First-principles data

1. tetragonal La-Ir-Al compound LaIrAl6 (space group P4/mmm, No. 123): r2SCAN-L E_f -0.61 eV/atom
2. tetragonal In7P5As2 (space group I-4m2, No. 119), under biaxial strain of +1.5% in the (100) plane: PET-OMAD-S (machine-learned potential) ΔE vs. the undeformed cell 4.278 meV/atom, mean in-plane stress σ∥ (positive = tensile) 1.734 GPa